| crystal | space group | theory | result |
|---|---|---|---|
| IrLaNi | C2/m | r2SCAN meta-GGA | ε2^inter(0.5 eV) 67; ε2^inter(0.75 eV) 45; ε2^inter(1 eV) 40; ε2^inter(1.25 eV) 31; ε2^inter(1.5 eV) 28; ε2^inter(2 eV) 26 |
| Ag6BaSe4 | I4/mmm | r2SCAN meta-GGA | ε2^inter(3 eV) 5.7; ε2^inter(5 eV) 7.5 |
| Ca3Cu2Pt7 | R-3m | r2SCAN meta-GGA | ε2^inter(3 eV) 11; ε2^inter(5 eV) 5.0 |
| ordered TiSb0.5P0.5 | P6_3/mmc | r2SCAN meta-GGA | ε2^inter(0.5 eV) 55; ε2^inter(0.75 eV) 44; ε2^inter(1 eV) 35; ε2^inter(1.25 eV) 26; ε2^inter(1.5 eV) 22; ε2^inter(2 eV) 14 |
| Al7CuLa2 | P-4m2 | r2SCAN meta-GGA | ε2^inter(3 eV) 17; ε2^inter(5 eV) 7.5 |
| At3Cu2 | Imm2 | r2SCAN+rVV10 | ε2^inter(3 eV) 0.55; ε2^inter(5 eV) 8.4 |
| NiRhZr2 | P2_1/m | r2SCAN meta-GGA | ε2^inter(0.5 eV) 57; ε2^inter(0.75 eV) 43; ε2^inter(1 eV) 36; ε2^inter(1.25 eV) 30; ε2^inter(1.5 eV) 29; ε2^inter(2 eV) 23 |
| Hf5Zr | P-62m | r2SCAN meta-GGA | ε2^inter(3 eV) 18; ε2^inter(5 eV) 6.5 |
| GaNb2Ta | P4/mmm | r2SCAN meta-GGA | ε2^inter(3 eV) 20; ε2^inter(5 eV) 14 |
| Sc2Pt9Bi | P4/mmm | r2SCAN meta-GGA | ε2^inter(3 eV) 25; ε2^inter(5 eV) 8.7 |
| W2RhIr2B5 | Imm2 | r2SCAN meta-GGA | ε2^inter(0.5 eV) 42; ε2^inter(0.75 eV) 46; ε2^inter(1 eV) 38; ε2^inter(1.25 eV) 32; ε2^inter(1.5 eV) 30; ε2^inter(2 eV) 22 |
| Ba3BiO9Te2 | P-3m1 | r2SCAN meta-GGA | ε2^inter(0.5 eV) 0.00; ε2^inter(0.75 eV) 0.00; ε2^inter(1 eV) 0.04; ε2^inter(1.25 eV) 2.0; ε2^inter(1.5 eV) 3.6; ε2^inter(2 eV) 2.1 |
| Y2ScRhGa3Si2 | Amm2 | r2SCAN meta-GGA | ε2^inter(0.5 eV) 26; ε2^inter(0.75 eV) 13; ε2^inter(1 eV) 16; ε2^inter(1.25 eV) 19; ε2^inter(1.5 eV) 22; ε2^inter(2 eV) 21 |
| Al4InPt3Y2 | P-4m2 | r2SCAN meta-GGA | ε2^inter(0.5 eV) 76; ε2^inter(0.75 eV) 41; ε2^inter(1 eV) 27; ε2^inter(1.25 eV) 19; ε2^inter(1.5 eV) 19; ε2^inter(2 eV) 11 |
| GeInSr2 | Amm2 | r2SCAN meta-GGA | ε2^inter(0.5 eV) 1.4; ε2^inter(0.75 eV) 6.2; ε2^inter(1 eV) 7.8; ε2^inter(1.25 eV) 12; ε2^inter(1.5 eV) 14; ε2^inter(2 eV) 18 |
| BaRh2Sn2Sr | P4mm | r2SCAN meta-GGA | ε2^inter(0.5 eV) 22; ε2^inter(0.75 eV) 14; ε2^inter(1 eV) 10; ε2^inter(1.25 eV) 17; ε2^inter(1.5 eV) 23; ε2^inter(2 eV) 12 |